Within PBEsol, NaBaCdSb [F-43m, #216] is found to have a volume of 31.2 Å³ per atom.

Cu2GeSb2 [I-42d, #122] was studied in PET-OMat-S (machine-learned potential), where its volume equals 23.7 Å³ per atom.

Within r²SCAN+rVV10, Mo4HfSiN2 [P-6m2, #187] is found to have a volume of 13.6 Å³ per atom.

Within r2SCAN, ZrIr2SiGe [I4mm, #107] (under uniaxial strain of -3% in the [001] direction) is found to have a volume of 15.9 Å³ per atom.

Cs2LiNF6 [Fm-3m, #225] (pressurized to 3 GPa) was studied in r2SCAN, where its volume equals 14.2 Å³ per atom.

Within PBEsol, La2Ni3MnGe4 [P-4m2, #115] is found to have a volume of 16.9 Å³ per atom.

MgIn2O4 [Cmce, #64] was studied in SevenNet-l3i5 (machine-learned potential), where its volume equals 12.9 Å³ per atom.

Within PBEsol+U, KLaTi2O6 [Amm2, #38] (relaxed from the Cm phase) is found to have a volume of 12.1 Å³ per atom.